Calculated properties

tetragonal Co2 Nb1 Ni1 (P4/mmm) was studied in MACE-MPA-0 (machine-learned potential), where its elastic stiffness constant C44 equals 147.4 GPa, its isotropic Poisson ratio (VRH) equals 0.288, its vL (polycrystal) equals 6.727 km/s, its polycrystalline transverse sound velocity equals 3.673 km/s and its Debye temperature derived from elastic moduli equals 529.1 K.